Computed values

ordered Cd$_{0.25}$Hg$_{0.5}$Zn$_{0.25}$Te (I-4), +1.6% (001) biaxial strain, out-of-plane dimension fixed by CAM-B3LYP → calculated minimum vertical band gap 2.784 eV
Sr$_2$Cu$_3$O$_5$ (Immm), (001) biaxial strain, ε = -2.25% by r2SCAN (remark: doubtful) → energy relative to the unstrained structure 9.670 meV per atom
scheelite-type KTcO$_4$ (I4$_1$/a), (001) biaxial strain, ε = +1.6% by PBEsol (remark: without LO-TO splitting) → top zone-centre optical mode 921 1/cm
Cu2Ga2Sn (P-3m1) by HSE12 → incompressibility 73 GPa
CH3N3O2Se (P-1), at 8 GPa by PET-OMat-S+D3(BJ) (machine-learned potential) (remark: without LO-TO splitting) → top zone-centre optical mode 3160 1/cm
RhSn2 (Cmce) by TM → near-Fermi-level density of states (DOS, window half-width ≈ 0.4 eV) 0.383 states/eV per atom
InF$_3$ (R-3c) by r2SCAN (remark: doubtful) → reciprocal of the direction-averaged inverse hole effective mass 3.042 mₑ
Ba$_2$CaUO$_6$ (Fm-3m) by optB86b-vdW → calculated minimum vertical band gap 2.300 eV
ordered In$_{0.5}$Sc$_{0.5}$N (P3m1) by LDA (remark: doubtful) → reciprocal of the direction-averaged inverse hole effective mass 0.899 mₑ
ordered YTi$_{0.5}$Hf$_{1.5}$Ir$_3$ (Immm) by r2SCAN → enthalpy of formation -0.9 eV atom⁻¹
HfRhIn5 (P4/mmm) by HSE06 → enthalpy of formation -0.3 eV atom⁻¹
Na2AlH5 (P4/mmm), +2.4% biaxial strain in the (110) plane by PBEsol → E$_{onset}$ (α = 10 μm⁻¹) 4.546 eV, reflectivity R(λ = 589 nm) 9.874 %, refractive index n (λ = 589 nm) 1.916, extinction coefficient κ (λ = 589 nm) 0.001, refractive index n (λ = 193 nm) 2.249, extinction coefficient κ (λ = 193 nm) 1.762